Simulation summary

We ran BLYP on Zr3Te2S in R32 (+1.6% biaxial strain in the (0001) plane) and found that its minimum optical phonon frequency ω_min at the Γ point (imaginary modes negative) is 97.89 cm⁻¹.
When RhCo in P-6m2 is calculated with vdW-DF, the minimum optical phonon frequency ω_min at the Γ point (imaginary modes negative) is 139.2 cm⁻¹.
When Ag3AuCl4 in P-43m is calculated with PBE, the minimum optical phonon frequency ω_min at the Γ point (imaginary modes negative) is -33.86 cm⁻¹ and the extraordinary minus ordinary refractive index is 0.000.
When tantalum(V) oxide (Ta2O5) in Cmmm (+2% isotropic strain within the (100) plane) is calculated with PBE, the minimum optical phonon frequency ω_min at the Γ point (imaginary modes negative) is -207.5 cm⁻¹, the mean clamped-ion dielectric constant is 5.546 and the static refractive index n(0) averaged over directions is 2.355. Experimentally, unstrained Ta2O5 (phase not stated) has an electronic permittivity of 4.84 (from refractive index squared) and a refractive index of 2.27 (at 488 nm).
We ran SevenNet-l3i5 (machine-learned potential) on ThTc2Si2 in I4/mmm (+0.8% isotropic strain within the (001) plane) and found that its minimum optical phonon frequency ω_min at the Γ point (imaginary modes negative) is 56.57 cm⁻¹.
When NaSr2SiI in P4mm ([100]–[001] shear strain: +6.75%) is calculated with PET-MAD-S 1.6 (machine-learned potential), the minimum optical phonon frequency ω_min at the Γ point (imaginary modes negative) is 41.92 cm⁻¹.
When ordered In0.5Ga0.5As in P3m1 ((0001) biaxial strain, ε∥ = +1.6%, ε⊥ = 0) is calculated with MACE-MPA-0 (machine-learned potential), the minimum optical phonon frequency ω_min at the Γ point (imaginary modes negative) is 40.34 cm⁻¹.
When Ga2NP in P-4m2 is calculated with PBE, the minimum optical phonon frequency ω_min at the Γ point (imaginary modes negative) is 126.9 cm⁻¹.
When rock-salt InN in Fm-3m (-2.25% biaxial strain in the (001) plane) is calculated with PBEsol, the minimum optical phonon frequency ω_min at the Γ point (imaginary modes negative) is 171.2 cm⁻¹.
When Zn3S2Se in P3m1 (P = 1.5 GPa) is calculated with Stillinger-Weber (force field), the minimum optical phonon frequency ω_min at the Γ point (imaginary modes negative) is 81.39 cm⁻¹.
When MnGe3Se3Te in P4/mmm is calculated with MACE-MPA-0 (machine-learned potential) (remark: not the ground state), the minimum optical phonon frequency ω_min at the Γ point (imaginary modes negative) is -82.72 cm⁻¹.
When strontium titanium oxide (SrTiO3) in P4mm is calculated with rigid-ion Morse (force field) (remark: doubtful), the minimum optical phonon frequency ω_min at the Γ point (imaginary modes negative) is 169.3 cm⁻¹.
When Pb2MgMoO6 in C2/m is calculated with MACE-MPA-0 (machine-learned potential), the minimum optical phonon frequency ω_min at the Γ point (imaginary modes negative) is -31.35 cm⁻¹.
We ran MACE-MPA-0+D3(BJ) (machine-learned potential) on ordered PbZr0.5Ti0.5O3 in P4/mmm and found that its minimum optical phonon frequency ω_min at the Γ point (imaginary modes negative) is -199.6 cm⁻¹.
We ran GFN1-xTB (tight binding) on In2PAs in P-4m2 (+1.5% uniaxial strain along [001]) and found that its minimum optical phonon frequency ω_min at the Γ point (imaginary modes negative) is 34.76 cm⁻¹.
We ran PET-OMAD-S (machine-learned potential) on AuBi4 in Ccce and found that its minimum optical phonon frequency ω_min at the Γ point (imaginary modes negative) is 19.76 cm⁻¹.
We ran PET-OMat-S (machine-learned potential) on TiWAl2 in P4/mmm and found that its minimum optical phonon frequency ω_min at the Γ point (imaginary modes negative) is 100.2 cm⁻¹.
When wurtzite BAs in P63mc is calculated with PET-OMAD-S (machine-learned potential), the minimum optical phonon frequency ω_min at the Γ point (imaginary modes negative) is 115.5 cm⁻¹.
We ran PET-OMat-S (machine-learned potential) on manganese monoselenide (MnSe) in P63/mmc (+1% strain along [0001], no Poisson relaxation) and found that its minimum optical phonon frequency ω_min at the Γ point (imaginary modes negative) is 124.2 cm⁻¹.
We ran PBEsol on Ti3C2Ge MAX phase (+1.5% isotropic strain within the (0001) plane) and found that its minimum optical phonon frequency ω_min at the Γ point (imaginary modes negative) is 84.68 cm⁻¹.
When Ag3Cu3Sn2 in Pm is calculated with PET-OMAD-S (machine-learned potential), the minimum optical phonon frequency ω_min at the Γ point (imaginary modes negative) is 63.86 cm⁻¹.
We ran PET-MAD-S 1.6+D3(BJ) (machine-learned potential) on cubic indium monophosphide in F-43m (+2% strain along [111], no Poisson relaxation) and found that its minimum optical phonon frequency ω_min at the Γ point (imaginary modes negative) is 286.5 cm⁻¹.
We ran PBEsol on Sc5YN6 in P4/mmm and found that its minimum optical phonon frequency ω_min at the Γ point (imaginary modes negative) is 120.5 cm⁻¹.
We ran MACE-MPA-0 (machine-learned potential) on GdGa3O6 in C2/m and found that its minimum optical phonon frequency ω_min at the Γ point (imaginary modes negative) is 76.92 cm⁻¹.
When ordered In0.5Ga0.5N in P-4m2 (uniaxial strain ε = +1.5% along [001]) is calculated with PBEsol, the minimum optical phonon frequency ω_min at the Γ point (imaginary modes negative) is 143.9 cm⁻¹.
We ran PBE on GaAl4P5 in I-4m2 (+1% biaxial strain in the (001) plane, other dimensions held) and found that its minimum optical phonon frequency ω_min at the Γ point (imaginary modes negative) is 89.21 cm⁻¹, its mean clamped-ion dielectric constant is 8.677 and its static refractive index n(0) averaged over directions is 2.946.
When ordered Sn0.5Ge0.5O2 in Cmmm ([001]–[010] shear strain: +5.4%) is calculated with PBEsol, the minimum optical phonon frequency ω_min at the Γ point (imaginary modes negative) is 115.0 cm⁻¹.
We ran PET-OMat-S (machine-learned potential) on MgGeV2O8 in Amm2 and found that its minimum optical phonon frequency ω_min at the Γ point (imaginary modes negative) is -165.0 cm⁻¹.
When CsSr2AsCl2 in P-6m2 (+1.5% shear strain between [0001] and [1-100]) is calculated with PBEsol, the minimum optical phonon frequency ω_min at the Γ point (imaginary modes negative) is 33.47 cm⁻¹.
We ran GFN1-xTB (tight binding) on ordered Si0.5Ge0.5 in Ama2 and found that its minimum optical phonon frequency ω_min at the Γ point (imaginary modes negative) is 59.09 cm⁻¹.
When NiCuAl2 in P4/mmm (+4.5% biaxial strain in the (001) plane, other dimensions held) is calculated with PET-OMAD-S (machine-learned potential), the minimum optical phonon frequency ω_min at the Γ point (imaginary modes negative) is 123.6 cm⁻¹.
When a freestanding sheet of ordered MoTe1.5S0.5 (+1.2% in-plane biaxial strain) is calculated with SevenNet-0 (machine-learned potential), the minimum optical phonon frequency ω_min at the Γ point (imaginary modes negative) is 49.23 cm⁻¹.